Calculated properties

Compound & Space group & Case & Functional & Remark & Result \\
\hline
bare (0001)-oriented slab of hexagonal La$_2$O$_3$ & - & O atom (bonded to H and C, and to La of the surface; donating an H bond to O) of intact adsorbed hexafluoroacetylacetone (enol), coverage 0.83 per nm² & r2SCAN ΔSCF on r2SCAN+rVV10 geometries & not checked against measurements & initial-state part of the O 1s shift (relative to O bonded to H and C in gaseous Hhfac) -1.94 eV \\
4H-SiC & - & complex of an aluminum-on-silicon substitution and an aluminum-on-silicon substitution, on the hexagonal site of Si and the hexagonal site of Si, net spin 1 μB at charge -1 and 0 μB at charge -2 & DD-r2SCAN + one-dimensional multiphonon theory with HSE06 coupling & the pair isn't bound at some charges; from an extrapolated curve; such values missed their lab check badly, and real capture can be far faster & direct multiphonon capture cross-section at 300 K (hole capture at charge -2) 5e-15 cm² \\
Ru(0001) (clean) & - & band of the skeletal bend at C bonded to O and W (mixed with the skeletal bend at W bonded to five C and four Ru; the higher in wavenumber of 2 such; 5 modes per cell) at the reacting site after the step W(CO)6 → W(CO)5* + CO*, 1.0 nm² cell & DFT (PBEsol) & such values missed their lab check in r2SCAN+rVV10; the product may have lower forms & harmonic wavenumber (intensity-weighted mean) 498 cm-1 \\
thermal ALD of NiSi from sequential Ni(CH$_2$CHCH$_2$)$_2$ and then SiH$_4$ pulses on mixed Ni/Si-terminated NiSi(010) (b < a < c axis setting) & - & doses: 10 Pa for 2 s then 100 Pa for 10 s, with 5 s purges & a mean-field microkinetic model on rev-vdW-DF2 (worse than guessing on published processes) & this model missed its lab check; growth from the precursor alone may be false; the precursor already loosens a ligand as it lands; the model has no sink for the precursor's carbon, so any that stays limits growth; saturation is unsure, as dense layers rebuild the surface; by-products leave only because the model's crowding weakens their binding; unlimited, CVD-like growth from an endless supply of gas, off the film's composition, with solid C favoured; the precursor alone deposits more if its residues can form a compound & net Ni growth per cycle (200 °C) 6.2 atoms/nm²; net Si growth per cycle (200 °C) 12 atoms/nm² \\
zircon (ZrSiO$_4$) & - & complex of an yttrium-on-zirconium substitution and interstitial hydrogen, charge -1, spin 1/2, about C1 symmetry, nucleus: Zr with 8 O at 2.16 to 2.35 Å and 1 H at 2.55 Å, with the most spin & r2SCAN on HSE06 geometries & this charge is never the stable one & net spin on the atom (in its Voronoi cell) 0.648 electrons \\
C & P63/mmc & graphitic structure, in shear on (10-10) along [-12-10], other stresses relaxed & r2SCAN+rVV10 & past the first instability in r2SCAN+rVV10 & lowest phonon frequency (over a small supercell's wavevectors without the translations, negative if imaginary, at 1.4% shear strain) 1.28 THz; lowest phonon frequency (over a small supercell's wavevectors without the translations, negative if imaginary, at 3.5% shear strain) 1.22 THz; lowest phonon frequency (over a small supercell's wavevectors without the translations, negative if imaginary, at 7% shear strain) 1.14 THz; lowest phonon frequency (over a small supercell's wavevectors without the translations, negative if imaginary, at 14% shear strain) 0.90 THz; lowest phonon frequency (over a small supercell's wavevectors without the translations, negative if imaginary, at 21% shear strain) 0.53 THz; lowest phonon frequency (over a small supercell's wavevectors without the translations, negative if imaginary, at 28% shear strain) -4.68 THz \\
InGaZnO$_4$ (amorphous, 6.9 surface OH per nm²) & - & surface Ga atom (bonded to 3 O, and to O of the adsorbate; 0.9 Å below the adsorbate-free surface's top heavy atom) beside the adsorbed product of the step O-H* + O-AlMe(OiPr)* → (O)2Al(OiPr)* + CH4 (earlier: AlMe2(OiPr) monomer binds at O-H and loses Me as CH4), coverage 0.86 per nm² & PBEsol ΔSCF on r2SCAN+rVV10 geometries & its lab check passed, but had no case like this; one small patch, and a learned potential made the glass; the surface is metastable, as it has a lower form; the product may have lower forms & core-level Ga 2p3/2 binding-energy shift (relative to the substrate's own line) 1.02 eV \\
beta-Si$_3$N$_4$ & - & complex of a boron-on-silicon substitution and silicon on the nitrogen site, charge +1, spin 1/2, on the N site with 3 Si at a mean 1.73 Å, about C1 symmetry, nucleus: Si with 3 N at 1.71 to 1.72 Å and 1 Si at 2.21 Å, 2.21 Å from the atom with the most spin & DD-PBE0 on HSE06 geometries & the isotropic part lacks core polarization & isotropic ²⁹Si hyperfine coupling a -25.4 MHz; axial ²⁹Si hyperfine coupling b (A∥ = a + 2b) -4.40 MHz \\